Simulation summary

Crystal & Space group & Functional & MLIP-relaxed volume (no DFT relaxation) [A^3/atom] & Formation energy from a machine-learning potential on its own relaxed structure without DFT relaxation [eV per atom] & ML-potential decomposition energy (negative if stable, structure relaxed by the potential and not by DFT) [meV per atom] \\
\hline
rhombohedral La$_{2}$Al$_{3}$Br$_{15}$ & R32, No. 155 & a learned potential, on a structure that the potential relaxed and DFT didn't & 52.73 & -1.670 & 36 \\